Q: What does HISS give for Ga_Al near the a-Al2O3/a-InGaZnO4 interface (0.4 Å into the amorphous Al2O3 from interface 2, at a site bonded to 4 O) (remark: one site in one model; shallow levels aren't counted)?
A: The q for E_VBM ≤ E_F ≤ E_CBM in a-InGaZnO4 is 0.00 e.